Simulation summary

Y4Ga3Si (#8) / hybrid DFT (HSE06) / K0 76 GPa
Ca3Sn2PbSe6 (#12) / DFT-PBEsol / K0 54 GPa
AlInSi2S6 (Cm) / rVV10 / K0 34 GPa
SrCaAl4O8 (Pm) / DFT-PBEsol / K0 156 GPa
ZnHg4S4Te (#82) / DFT-PBEsol / K0 58 GPa
BaPdIn (#187) / PET-MAD-S 1.6 (machine-learned potential) / K0 46 GPa
AgInTeSe (#1) / DFT (r2SCAN) / K0 45 GPa
YRh2NiB (#123) / DFT-PBEsol / K0 191 GPa
Sr2Sn4Sb3As (#8) / PET-OMAD-S (machine-learned potential) / K0 39 GPa
Ga6AlN7 (#119) / DFT-PBEsol / K0 190 GPa
LiZn2ScSe4 (#121) / DFT-PBEsol / K0 48 GPa
La2AuAl7 (#99) / hybrid DFT (HSE06) / K0 82 GPa
Cu3VSe3Te (#160) / DFT-PBEsol / K0 41 GPa
MgRh2Al (#123) / HISS / K0 170 GPa
La3SnO (Pm-3m) / SevenNet-l3i5 (machine-learned potential) / K0 61 GPa
MnCuFe2Pt2Ni6 (#107) / DFT (r2SCAN) / K0 185 GPa